clean Si(001)-(2×1), reaction Si3H8(g) → Si3H7* + H* (dissociative adsorption) at neighbouring atoms of two dimers in one row (bare Si and bare Si), 2.36 nm² cell by rev-vdW-DF2//r2SCAN+rVV10 (remark: not checked against measurements) -> adsorption energy before reaction (negative if bound) -0.78 eV, reaction energy at the most stable site found, from separated reactants to product -2.13 eV
4H-SiC(0001), with one H on each top Si atom, etch step (*C)3SiH + H2O(g) → (*C)2SiH(OH) + *CH (H2O breaking the Si-C back bond), 0.98 nm² cell by RPBE//r2SCAN+rVV10 (remark: not checked against measurements; on the hexagonally stacked one of this polytype's two terraces) -> reactant adsorption energy (negative if bound) 0.05 eV, E(product) − E(separated reactants) 1.55 eV
amorphous SiO2 with 4.1×10¹⁴ F atoms/cm², ligand transfer F* + Hhfac → hfac* + HF, which hands hfac to a top Si atom (originally bonded to 3 O and 1 F), 1.45 nm² cell by rev-vdW-DF2//r2SCAN+rVV10 (remark: not checked against measurements; one patch of a glass that a learned potential made) -> adsorption energy before reaction (negative if bound) -0.54 eV, energy of reaction between the separated reactants and the separated products 0.87 eV, reaction energy before product desorption, relative to the separated reactants 0.58 eV, energy to desorb the gaseous product 0.29 eV
hydroxylated α-Al2O3(1-102), with 4.1 terminal OH and 4.1 bridging OH per nm², reaction O-H* + SiMe3(NMe2) → O-SiMe3* + HNMe2 (first ligand exchange), 1.22 nm² cell by HSE06-D3(BJ)//r2SCAN+rVV10 (remark: not checked against measurements; other bonds change too) -> adsorption energy before reaction (negative if bound) -0.95 eV, E(separated products) − E(separated reactants) -1.12 eV, reaction energy ΔE, separated reactants → adsorbed products (before desorption) -1.70 eV, desorption energy of the volatile product 0.58 eV
otherwise H-passivated Si(001)-2×1 surface with rebonded SB steps, reaction SiH4(g) → SiH3* + H* (dissociative adsorption; SiH3 goes to the Ge atom and H to the Si atom) at two neighbouring rebonded atoms at a step's foot (bare Si and bare Ge), 4.73 nm² cell by r2SCAN+rVV10 (remark: not checked against measurements) -> adsorption energy before reaction (negative if bound) -0.32 eV, energy of the product relative to the separated reactants -2.29 eV
Cl/Ge(001)-(2×1), Cl-covered everywhere but the reaction site, reaction SiHCl3(g) → SiHCl2* + Cl* (dissociative adsorption) at the two atoms of one dimer (bare Ge and bare Ge), 2.56 nm² cell by HSE06-D3(BJ)//r2SCAN+rVV10 (remark: not checked against measurements) -> adsorption energy before reaction (negative if bound) -0.82 eV, energy of the product relative to the separated reactants -1.52 eV
fluorinated m-HfO2(-111) with 18.3 F/nm², ligand transfer F* + AlCl(CH3)2 → CH3* + AlFCl(CH3), which hands CH3 to a top Hf atom (originally bonded to 5 F and 3 O; already with 2 CH3 in place of as many F), 1.31 nm² cell by HSE06-D3(BJ)//r2SCAN+rVV10 (remark: not checked against measurements; the starting surface has a lower form; the surface is metastable, as it has a lower form) -> adsorption energy before reaction (negative if bound) -1.48 eV
hydroxylated (0001) slab of hexagonal La2O3 bearing 10.0 OH per square nanometer of surface, reaction O-H* + AlMe2Cl → O-AlMeCl* + CH4 (first ligand exchange), 1.20 nm² cell by RPBE//r2SCAN+rVV10 (remark: not checked against measurements) -> adsorption energy before reaction (negative if bound) -1.55 eV, E(separated products) − E(separated reactants) -2.76 eV, reaction energy ΔE, separated reactants → adsorbed products (before desorption) -2.63 eV, desorption energy of the volatile product -0.13 eV
NH2/NH-terminated β-Si3N4(0001) (6.0 NH2/nm², 6.0 NH/nm²), etch step (*N)2(*NH)Si(OH) + H2O(g) → (*N)2Si(OH)2···*NH2 (H2O adding across the Si-N back bond (to *NH), with a neighbouring group of the surface as the proton's relay), 1.50 nm² cell by HSE06-D3(BJ)//r2SCAN+rVV10 (remark: not checked against measurements) -> reactant adsorption energy (negative if bound) -0.53 eV, E(product) − E(separated reactants) 1.08 eV
pristine rutile TiO2(110), ligand transfer O* + Hacac → O-H* + acac*, which hands acac to a top Ti atom (originally bonded to 5 O), 1.15 nm² cell by r2SCAN+rVV10 (remark: not checked against measurements; sensitive to the slab's thickness) -> adsorption energy before reaction (negative if bound) -1.70 eV, E(product) − E(separated reactants) -2.28 eV